{"compound": "PH3 adsorbed on OH-terminated amorphous InGaZnO4 (6.9 OH nm⁻²)", "system": "undissociated, 0.86 molecules/nm²", "method": "r2SCAN+rVV10", "remark": "one small patch, and a learned potential made the glass; the surface is metastable, as it has a lower form", "surface deformation energy [eV]": 0.17, "adsorbate strain energy (distortion/interaction analysis) [eV]": 0.03, "interaction energy between the deformed adsorbate and the deformed surface [eV]": -0.70, "nonlocal dispersion contribution to the adsorption energy [eV]": -0.21, "change in zero-point energy upon adsorption [eV]": 0.07, "highest-frequency harmonic mode of the adsorbate [cm-1]": 2481}
{"compound": "SiH3(NEt2) adsorbed on Si(100)-(2×1), with one OH and one H on each dimer, and every OH on the same side of the row", "system": "undissociated, 0.85 molecules/nm²", "method": "r2SCAN+rVV10", "surface deformation energy [eV]": 0.13, "adsorbate strain energy (distortion/interaction analysis) [eV]": 0.09, "interaction energy between the deformed adsorbate and the deformed surface [eV]": -0.88, "nonlocal dispersion contribution to the adsorption energy [eV]": -0.34}
{"compound": "BF3 adsorbate on the Ti-terminated face of bare TiN(111)", "system": "undissociated, 1.08 molecules/nm²", "method": "r2SCAN+rVV10", "remark": "the slab's magnetism is unchecked; the slab's magnetism is probably much exaggerated", "surface deformation energy [eV]": 0.05, "adsorbate strain energy (distortion/interaction analysis) [eV]": 1.94, "interaction energy between the deformed adsorbate and the deformed surface [eV]": -3.80, "nonlocal dispersion contribution to the adsorption energy [eV]": -0.24, "change in zero-point energy upon adsorption [eV]": -0.01, "highest-frequency harmonic mode of the adsorbate [cm-1]": 989}
{"compound": "N2O adsorbed on the clean Ru(0001) surface", "system": "undissociated, 0.99 molecules/nm²", "method": "r2SCAN+rVV10", "remark": "at best metastable, as a reacted form is lower in r2SCAN+rVV10", "surface deformation energy [eV]": 0.27, "adsorbate strain energy (distortion/interaction analysis) [eV]": 4.95, "interaction energy between the deformed adsorbate and the deformed surface [eV]": -6.63, "nonlocal dispersion contribution to the adsorption energy [eV]": -0.30, "change in zero-point energy upon adsorption [eV]": -0.04, "highest-frequency harmonic mode of the adsorbate [cm-1]": 889}
{"compound": "H2 on the bare NiAl(110) surface", "system": "undissociated, 1.08 molecules/nm²", "method": "r2SCAN+rVV10", "surface deformation energy [eV]": 0.19, "adsorbate strain energy (distortion/interaction analysis) [eV]": 0.23, "interaction energy between the deformed adsorbate and the deformed surface [eV]": -0.50, "nonlocal dispersion contribution to the adsorption energy [eV]": -0.06, "change in zero-point energy upon adsorption [eV]": 0.10, "highest-frequency harmonic mode of the adsorbate [cm-1]": 2695}
{"compound": "MoF6 adsorbate on a clean CoSi2(111) substrate ending in a Si/Co/Si trilayer", "system": "undissociated, 0.91 molecules/nm²", "method": "r2SCAN+rVV10", "remark": "partly dissociated, with a bond stretched by over 18%; distant slab atoms move, so it may depend on the cell's size; at best metastable, as a reacted form is lower in r2SCAN+rVV10", "surface deformation energy [eV]": 0.61, "adsorbate strain energy (distortion/interaction analysis) [eV]": 4.49, "interaction energy between the deformed adsorbate and the deformed surface [eV]": -8.02, "nonlocal dispersion contribution to the adsorption energy [eV]": -0.40}
{"compound": "CHF3 adsorbed on Si0.5Ge0.5(100)-(2×1), with one H on each dimer atom", "system": "coverage 0.82 per nm², intact", "method": "r2SCAN+rVV10", "remark": "one random arrangement of the alloy", "surface deformation energy [eV]": 0.00, "adsorbate strain energy (distortion/interaction analysis) [eV]": 0.00, "interaction energy between the deformed adsorbate and the deformed surface [eV]": -0.22, "nonlocal dispersion contribution to the adsorption energy [eV]": -0.15, "change in zero-point energy upon adsorption [eV]": 0.01, "highest-frequency harmonic mode of the adsorbate [cm-1]": 3109}
{"compound": "SiH2Cl2 adsorbed on bare Al(111)", "system": "coverage 0.91 per nm², intact", "method": "r2SCAN+rVV10", "remark": "partly dissociated, with a bond stretched by over 18%; at best metastable, as a reacted form is lower in r2SCAN+rVV10", "surface deformation energy [eV]": 0.18, "adsorbate strain energy (distortion/interaction analysis) [eV]": 3.80, "interaction energy between the deformed adsorbate and the deformed surface [eV]": -4.69, "nonlocal dispersion contribution to the adsorption energy [eV]": -0.30, "change in zero-point energy upon adsorption [eV]": -0.03, "highest-frequency harmonic mode of the adsorbate [cm-1]": 2193}
{"compound": "atomic H adsorbed on α-cristobalite SiO2(101) with 4.9 Cl per nm²", "system": "adsorbate density 0.61 nm^-2", "method": "r2SCAN+rVV10", "surface deformation energy [eV]": 0.00, "interaction energy between the deformed adsorbate and the deformed surface [eV]": -0.07, "nonlocal dispersion contribution to the adsorption energy [eV]": -0.03, "change in zero-point energy upon adsorption [eV]": 0.03, "highest-frequency harmonic mode of the adsorbate [cm-1]": 186}
{"compound": "C2H2 adsorbed on hydroxylated anatase TiO2(001), with 4.7 terminal OH per nm²", "system": "coverage 0.78 per nm², intact", "method": "r2SCAN+rVV10", "remark": "the real surface's reconstruction is left out", "surface deformation energy [eV]": 0.04, "adsorbate strain energy (distortion/interaction analysis) [eV]": 0.00, "interaction energy between the deformed adsorbate and the deformed surface [eV]": -0.40, "nonlocal dispersion contribution to the adsorption energy [eV]": -0.10, "change in zero-point energy upon adsorption [eV]": 0.03, "highest-frequency harmonic mode of the adsorbate [cm-1]": 3481}
{"compound": "trisilylamine adsorbed on bare C54-TiSi2(001)", "system": "undissociated, 0.64 molecules/nm²", "method": "r2SCAN+rVV10", "remark": "the thin slab distorts; the surface is metastable, as it has a lower form; at best metastable, as a reacted form is lower in r2SCAN+rVV10; a bond of the surface opens", "surface deformation energy [eV]": 0.45, "adsorbate strain energy (distortion/interaction analysis) [eV]": 2.44, "interaction energy between the deformed adsorbate and the deformed surface [eV]": -4.62, "nonlocal dispersion contribution to the adsorption energy [eV]": -0.52}
{"compound": "InCl3 adsorbed on OH-terminated amorphous HfO2 (6.7 OH nm⁻²)", "system": "undissociated, 0.84 molecules/nm²", "method": "r2SCAN+rVV10", "remark": "one small patch, and a learned potential made the glass", "surface deformation energy [eV]": 1.87, "adsorbate strain energy (distortion/interaction analysis) [eV]": 1.50, "interaction energy between the deformed adsorbate and the deformed surface [eV]": -5.81, "nonlocal dispersion contribution to the adsorption energy [eV]": -0.50, "change in zero-point energy upon adsorption [eV]": 0.04, "highest-frequency harmonic mode of the adsorbate [cm-1]": 316}
{"compound": "HCl adsorbed on fluorinated MgO(111), with 13.1 bridging F per nm²", "system": "undissociated, 1.09 molecules/nm²", "method": "r2SCAN+rVV10", "surface deformation energy [eV]": 0.01, "adsorbate strain energy (distortion/interaction analysis) [eV]": 0.00, "interaction energy between the deformed adsorbate and the deformed surface [eV]": -0.15, "nonlocal dispersion contribution to the adsorption energy [eV]": -0.08, "change in zero-point energy upon adsorption [eV]": 0.03, "highest-frequency harmonic mode of the adsorbate [cm-1]": 2917}
{"compound": "ZrCp(NMe2)3 adsorbed on bare cubic TaN(100), distorted", "system": "undissociated, 0.65 molecules/nm²", "method": "r2SCAN+rVV10", "remark": "the thin slab distorts; the surface is metastable, as it has a lower form", "surface deformation energy [eV]": 0.83, "adsorbate strain energy (distortion/interaction analysis) [eV]": 2.79, "interaction energy between the deformed adsorbate and the deformed surface [eV]": -7.53, "nonlocal dispersion contribution to the adsorption energy [eV]": -1.36}
{"compound": "SiH2(NEt2)2 adsorbed on bare α-Al2O3(0001)", "system": "undissociated, 0.73 molecules/nm²", "method": "r2SCAN+rVV10", "remark": "partly dissociated, with a bond stretched by over 18%", "surface deformation energy [eV]": 1.75, "adsorbate strain energy (distortion/interaction analysis) [eV]": 4.07, "interaction energy between the deformed adsorbate and the deformed surface [eV]": -9.16, "nonlocal dispersion contribution to the adsorption energy [eV]": -0.80}
{"compound": "WF6 precursor or reactant on an unpassivated β-Mo2N(001) surface", "system": "undissociated, 0.69 molecules/nm²", "method": "r2SCAN+rVV10", "remark": "the surface is metastable, as it has a lower form", "surface deformation energy [eV]": 0.63, "adsorbate strain energy (distortion/interaction analysis) [eV]": 5.25, "interaction energy between the deformed adsorbate and the deformed surface [eV]": -9.29, "nonlocal dispersion contribution to the adsorption energy [eV]": -0.59}
{"compound": "Zr(NEtMe)4 adsorbed on bare β-Ga2O3(010)", "system": "undissociated, 0.49 molecules/nm²", "method": "r2SCAN+rVV10", "remark": "partly dissociated, with a bond stretched by over 18%; the surface is metastable, as it has a lower form; a bond of the surface opens", "surface deformation energy [eV]": 2.81, "adsorbate strain energy (distortion/interaction analysis) [eV]": 4.62, "interaction energy between the deformed adsorbate and the deformed surface [eV]": -13.29, "nonlocal dispersion contribution to the adsorption energy [eV]": -1.27}
{"compound": "1,2,4-triazole adsorbed on W(110), with half a layer of O in threefold hollows (2×1)", "system": "undissociated, 0.88 molecules/nm²", "method": "r2SCAN+rVV10", "remark": "at best metastable, as a reacted form is lower in r2SCAN+rVV10", "surface deformation energy [eV]": 0.30, "adsorbate strain energy (distortion/interaction analysis) [eV]": 0.05, "interaction energy between the deformed adsorbate and the deformed surface [eV]": -1.70, "nonlocal dispersion contribution to the adsorption energy [eV]": -0.37}
{"compound": "TiF4 adsorbed on bare Co(0001)", "system": "coverage 1.19 per nm², intact", "method": "r2SCAN+rVV10", "surface deformation energy [eV]": 0.20, "adsorbate strain energy (distortion/interaction analysis) [eV]": 2.75, "interaction energy between the deformed adsorbate and the deformed surface [eV]": -3.70, "nonlocal dispersion contribution to the adsorption energy [eV]": -0.40, "change in zero-point energy upon adsorption [eV]": 0.00, "highest-frequency harmonic mode of the adsorbate [cm-1]": 728}
{"compound": "O2 adsorbate on the clean (110) face of rutile-structured SnO2", "system": "undissociated, 0.78 molecules/nm²", "method": "r2SCAN+rVV10", "surface deformation energy [eV]": 0.01, "adsorbate strain energy (distortion/interaction analysis) [eV]": 0.00, "interaction energy between the deformed adsorbate and the deformed surface [eV]": -0.35, "nonlocal dispersion contribution to the adsorption energy [eV]": -0.13, "change in zero-point energy upon adsorption [eV]": 0.03, "highest-frequency harmonic mode of the adsorbate [cm-1]": 1570}
{"compound": "SF6 adsorbed on AlN(0001), with NH2 on three in four of the top Al atoms and NH3 on the rest", "system": "coverage 1.00 per nm², intact", "method": "r2SCAN+rVV10", "remark": "the slab has an unscreened polarization field", "surface deformation energy [eV]": 0.00, "adsorbate strain energy (distortion/interaction analysis) [eV]": 0.00, "interaction energy between the deformed adsorbate and the deformed surface [eV]": -0.26, "nonlocal dispersion contribution to the adsorption energy [eV]": -0.19}
{"compound": "BMe3 adsorbed on bare Ir(111)", "system": "undissociated, 0.98 molecules/nm²", "method": "r2SCAN+rVV10", "remark": "at best metastable, as a reacted form is lower in r2SCAN+rVV10", "surface deformation energy [eV]": 0.28, "adsorbate strain energy (distortion/interaction analysis) [eV]": 1.39, "interaction energy between the deformed adsorbate and the deformed surface [eV]": -2.27, "nonlocal dispersion contribution to the adsorption energy [eV]": -0.64}
{"compound": "CF2 on a Ge(100)-(2×1) slab whose dimer atoms each carry one H", "system": "undissociated, 0.78 molecules/nm²", "method": "r2SCAN+rVV10", "remark": "at best metastable, as a reacted form is lower in r2SCAN+rVV10", "surface deformation energy [eV]": 0.53, "adsorbate strain energy (distortion/interaction analysis) [eV]": 0.07, "interaction energy between the deformed adsorbate and the deformed surface [eV]": -0.95, "nonlocal dispersion contribution to the adsorption energy [eV]": -0.15, "change in zero-point energy upon adsorption [eV]": 0.06, "highest-frequency harmonic mode of the adsorbate [cm-1]": 1172}
{"compound": "SiMeCl3 adsorbed on bare RuAl(110)", "system": "undissociated, 1.00 molecules/nm²", "method": "r2SCAN+rVV10", "remark": "at best metastable, as a reacted form is lower in r2SCAN+rVV10", "surface deformation energy [eV]": 0.07, "adsorbate strain energy (distortion/interaction analysis) [eV]": 0.02, "interaction energy between the deformed adsorbate and the deformed surface [eV]": -1.03, "nonlocal dispersion contribution to the adsorption energy [eV]": -0.44}
{"compound": "thiophene adsorbed on 4H-SiC(0001), with one OH on each top Si atom", "system": "coverage 1.02 per nm², intact", "method": "r2SCAN+rVV10", "remark": "an idealized termination", "surface deformation energy [eV]": 0.02, "adsorbate strain energy (distortion/interaction analysis) [eV]": 0.00, "interaction energy between the deformed adsorbate and the deformed surface [eV]": -0.44, "nonlocal dispersion contribution to the adsorption energy [eV]": -0.28}
{"compound": "AlMe3 adsorbed on zinc-blende ZnS(110), with one H2S for each top Zn, a third of them split into SH and H", "system": "undissociated, 0.82 molecules/nm²", "method": "r2SCAN+rVV10", "surface deformation energy [eV]": 0.10, "adsorbate strain energy (distortion/interaction analysis) [eV]": 0.26, "interaction energy between the deformed adsorbate and the deformed surface [eV]": -1.32, "nonlocal dispersion contribution to the adsorption energy [eV]": -0.30}
{"compound": "F/GaN(10-10) (atomic adsorption, surface precovered with one OH per top Ga and one H per top N)", "system": "adsorbate density 1.01 nm^-2", "method": "r2SCAN+rVV10", "remark": "a bond of the surface opens", "surface deformation energy [eV]": 3.11, "interaction energy between the deformed adsorbate and the deformed surface [eV]": -5.10, "nonlocal dispersion contribution to the adsorption energy [eV]": -0.09, "change in zero-point energy upon adsorption [eV]": 0.06, "highest-frequency harmonic mode of the adsorbate [cm-1]": 540}
{"compound": "HfF4 adsorbed on bare RuO2(110)", "system": "coverage 0.85 per nm², intact", "method": "r2SCAN+rVV10", "remark": "the slab's magnetism is unchecked; the slab's magnetism is probably much exaggerated", "surface deformation energy [eV]": 0.64, "adsorbate strain energy (distortion/interaction analysis) [eV]": 2.93, "interaction energy between the deformed adsorbate and the deformed surface [eV]": -6.43, "nonlocal dispersion contribution to the adsorption energy [eV]": -0.48, "change in zero-point energy upon adsorption [eV]": 0.04, "highest-frequency harmonic mode of the adsorbate [cm-1]": 658}
{"compound": "benzene adsorbed on a free monolayer of MoS2", "system": "undissociated, 0.72 molecules/nm²", "method": "r2SCAN+rVV10", "surface deformation energy [eV]": 0.00, "adsorbate strain energy (distortion/interaction analysis) [eV]": 0.00, "interaction energy between the deformed adsorbate and the deformed surface [eV]": -0.50, "nonlocal dispersion contribution to the adsorption energy [eV]": -0.34}
{"compound": "Ga(acac)3 on the bare copper (111) surface", "system": "undissociated, 0.67 molecules/nm²", "method": "r2SCAN+rVV10", "surface deformation energy [eV]": 0.08, "adsorbate strain energy (distortion/interaction analysis) [eV]": 0.59, "interaction energy between the deformed adsorbate and the deformed surface [eV]": -1.91, "nonlocal dispersion contribution to the adsorption energy [eV]": -1.20}
{"compound": "HfCl4 adsorbed on bare Re(0001)", "system": "coverage 0.95 per nm², intact", "method": "r2SCAN+rVV10", "surface deformation energy [eV]": 0.29, "adsorbate strain energy (distortion/interaction analysis) [eV]": 2.86, "interaction energy between the deformed adsorbate and the deformed surface [eV]": -5.75, "nonlocal dispersion contribution to the adsorption energy [eV]": -0.91, "change in zero-point energy upon adsorption [eV]": 0.01, "highest-frequency harmonic mode of the adsorbate [cm-1]": 290}
{"compound": "XeF2 adsorbed on hydroxylated monoclinic ZrO2(-111), with 4.5 bridging OH per nm²", "system": "coverage 0.75 per nm², intact", "method": "r2SCAN+rVV10", "remark": "at best metastable, as a reacted form is lower in r2SCAN+rVV10", "surface deformation energy [eV]": 0.13, "adsorbate strain energy (distortion/interaction analysis) [eV]": 0.05, "interaction energy between the deformed adsorbate and the deformed surface [eV]": -0.98, "nonlocal dispersion contribution to the adsorption energy [eV]": -0.28, "change in zero-point energy upon adsorption [eV]": 0.02, "highest-frequency harmonic mode of the adsorbate [cm-1]": 545}